| Crystal | System | Theory | Remark | Segregation energy, E_seg, with the solute at an interstitial site in bulk CuAl2 as reference (negative for attraction) [eV] |
|---|---|---|---|---|
| θ-CuAl2 (112)[1-10] symmetric tilt grain boundary containing interstitial O | preferred interstitial site, areal solute density 1/0.83 nm⁻² | r²SCAN | not checked against measurements | -0.20 |